1. reaction Ru(chd)(CO)3(g) → Ru(s) + chd(g) + 3 CO(g), chd: 1,3-cyclohexadiene: CCSD(T) with measured sublimation enthalpies reaction enthalpy at 298 K 1.80 eV
2. reaction Mo(C6H6)(CO)3(g) + 3/4 CH3CH(CH3)OH(g) → Mo(s) + 5/4 C6H6(g) + 3/4 CH3C(CH3)O(g) + 3/2 CO2(g): CCSD(T) with measured sublimation enthalpies reaction enthalpy at 298 K -1.14 eV